Calculated properties

When an m-ZrO₂ (010) slab in vacuum (P21/c, 6 cation layers) (oxygen replaced with nitrogen on both faces, 1 × (3 out, 2 in) per face per 27 Å² cell) is calculated with r²SCAN+rVV10 (remark: not checked against measurements), the abs. IP polar displacement, cations vs. anions, film center is 0.027 angstrom.